Simulation summary

| formula | case | theory | remark | log10 of the equilibrium fractional coverage by the intact molecule, ignoring reactions (250 °C) |
|---|---|---|---|---|
| bare Ru(10-10) | bis(ethylcyclopentadienyl)ruthenium adsorbed on a full inhibitor layer of (dimethylamino)trimethylsilane (bound by SiMe3(NMe2) → SiC5H14N* + ½ H2; 2.2 per nm²), 0.92 nm² cell, gas at 10 Pa | transition-state theory on r2SCAN+rVV10 | not checked against measurements; its electronic state is in doubt; r2SCAN+rVV10's magnetism here may be an artefact; with estimated vibrations | -4.6 |